Calculated properties

a-HfO2 slab with 6.7 surface OH per nm², dicarbonyl(cyclopentadienyl)cobalt adsorbed, slab cell with a surface area of 1.19 nm²; HSE06-D3(BJ)//r²SCAN+rVV10 (remark: not checked against measurements; one patch of a glass that a learned potential made); molecular E_ads, negative for exothermic adsorption -1.11 eV